{"compound": "La3Al4Si2", "space_group": "C2/m", "method": "DFT (r2SCAN)", "unscreened free-carrier plasma energy ħω_p [eV]": 3.16, "smallest eigenvalue of the unscreened plasma frequency tensor [eV]": 2.50, "lowest bulk plasmon energy [eV]": 13.39, "−ε_1/ε_2 at 633 nm": 0.10, "solar absorptance at zero transmittance [%]": 47, "visible light transmission (VLT) through a 10 nm film [%]": 31}